DFT results

| Compound | Symmetry | Case | measured | Method | Remark | Result |
|---|---|---|---|---|---|---|
| Ra4TeSeF4 | Cmmm | - | - | SOGGA | doubtful | hole mass (harmonic mean over directions) 0.668 m_e |
| Be4CdTe5 | I-4m2 | +1.6% uniaxial strain along [001] | - | HISS | - | calculated smallest direct gap 2.800 eV; energy relative to the unstrained cell 1.451 meV/atom; uniaxial stress, positive in tension 1.206 GPa |
| CaAgAl4 | F-43m | - | - | WC | doubtful | density of states within about 0.2 eV of the Fermi level 0.677 states/eV per atom |
| tetragonal AlYOSe2 | P4/nmm | - | - | HSE06 hybrid DFT | - | lowest optical phonon at the zone centre (negative if imaginary) -147.2 cm⁻¹ |
| Na2LiTaSSe3 | Cm | - | - | SG4 | doubtful: it includes the strain energy of another functional's geometry | formation energy -0.93 eV/atom |
| triclinic ordered Zn1.5Hg0.5WO4 | P1 | -1.2% uniaxial strain along [001] | - | r2SCAN meta-GGA | - | static dielectric constant 19.5 |
| trigonal ReSSe | P3m1 | - | - | r2SCAN meta-GGA | - | density of states within about 0.4 eV of the Fermi level 0.843 states/eV per atom |
| orthorhombic tungsten oxide (WO3) | Pbcn | at 9 GPa | WO3 (P21/c) at ambient pressure: band gap = 2.76 eV | r2SCAN+rVV10+SOC | - | calculated band gap 2.00 eV |
| alpha-GeTe | R3m | +3.6% shear strain between [11-20] and [1-100] | - | DFT (PBEsol) | doubtful: the gap is so narrow that the bands may be crossed or inverted | calculated smallest direct gap 0.469 eV |
| Cu2Al2STe3 | C2 | - | - | DFT-LDA | doubtful: it includes the strain energy of another functional's geometry | formation energy -0.42 eV/atom |
| rhombohedral titanium vanadium molybdenum oxide (TiVMo2O6) | R3 | - | - | DFT (PBEsol) | doubtful: it relaxed to a cell whose proportions differ from the given one's by over 8% | volume 10.2 Å³/atom |
| monoclinic manganese tantalum oxide (MnTa2O6) | C2/m | on the lattice of MnV2O6 | - | r2SCAN meta-GGA | - | magnetic moment 0.56 μB/atom |
| trigonal ordered WSe1.25Te0.75 | P3m1 | +3% uniaxial strain along [1-100] | - | rVV10 | without LO-TO splitting | highest zone-center phonon 276 cm-1 |
| TiSi3C4 | Amm2 | +2% biaxial strain in the (001) plane | - | DFT (PBEsol) | - | energy relative to the unstrained cell 8.620 meV/atom; mean in-plane stress, positive in tension 6.201 GPa |
| tetragonal In2LiAsTe2 | I-4m2 | - | - | PET-OMAD-S (machine-learned potential) | without LO-TO splitting | highest zone-center phonon 341 cm-1 |
| monoclinic ordered La2Se2.5S0.5 | Pm | - | - | HSE06 hybrid DFT | - | calculated smallest direct gap 1.543 eV |
| RbLi2H3 | Immm | - | - | DFT-LDA | doubtful: it includes the strain energy of another functional's geometry | formation energy -0.42 eV/atom |
| rhombohedral Y6TeS12 | R-3 | - | - | DFT (PBEsol) | - | shear modulus (Hill average) 24.26 GPa; Young's modulus (Hill average) 64.92 GPa; elastic constant C11 102.1 GPa; elastic constant C12 58.91 GPa; elastic constant C13 49.98 GPa; elastic constant C33 85.42 GPa |
| tetragonal ordered CdSe0.5Te0.5 | P4/nmm | - | - | MS-PBEl | - | density of states within about 0.2 eV of the Fermi level 0.268 states/eV per atom |
| MnRhF6 | R-3 | - | - | BLYP | not the ground state | density of states within about 0.2 eV of the Fermi level 0.620 states/eV per atom; spin polarisation near the Fermi level 100 %; largest spin moment on one atom 3.505 μB |
| tetragonal YPt2Li intermetallic | I4/mmm | - | - | DFT-LDA | - | density of states within about 0.2 eV of the Fermi level 0.418 states/eV per atom; mean Fermi velocity 6.047 10⁵ m/s |
| La4Cd3Ga | R-3m | - | - | r2SCAN+SOC | - | volume 29.5 Å³/atom |
| 2H delafossite AlAuO2 | - | - | - | rSCAN | - | calculated band gap 1.01 eV |
| monoclinic PbSnF2Br2 | Pm | - | - | rVV10 | - | volume 26.6 Å³/atom |
| tetragonal Zr3GeO8 | I-42m | -1% biaxial strain in the (110) plane | - | HSE06+BSE | - | binding energy of the lowest direct exciton 0.553 eV; energy of the lowest bright exciton 5.447 eV; refractive index at 589 nm with excitons 2.236 |
| orthorhombic W3Ge2Si4 | C222 | - | - | HSE06 hybrid DFT | doubtful: the gap is so narrow that the bands may be inverted | electron effective mass 0.36 m_e |
| trigonal Al6AsN5 | P31m | - | - | rMS-RPBEl | doubtful: it includes the strain energy of another functional's geometry | energy of mixing from AlN and AlAs in the P63mc structure 165.7 meV/atom |
| La2Cr2O3S2 | I4/mmm | - | - | LAK | not the ground state; doubtful: it includes the strain energy of another functional's geometry | formation energy -2.55 eV/atom |
| monoclinic aluminum gallium telluride (Al5GaTe6) | Cm | - | - | r2SCAN+D3(BJ) | - | hole mass (harmonic mean over directions) 0.551 m_e; highest zone-centre vibration of the computed cell 438.1 cm⁻¹; energy of mixing from GaTe and AlTe in the C2/m structure -3.266 meV/atom |
| tetragonal Cd2Zr2Zn intermetallic | I4/mmm | on the lattice of Mg2Zr2Zn | - | r2SCAN meta-GGA | - | resistivity at 300 K 33.9 μΩ cm |
| AlPSiS | P3m1 | - | - | PET-OMat-S+D3(BJ) (machine-learned potential) | - | lowest optical phonon at the zone centre (negative if imaginary) 76.33 cm⁻¹ |
| NaGaIn2Cl6 | R-3 | - | - | DFT (PBEsol) | - | bulk modulus 19 GPa |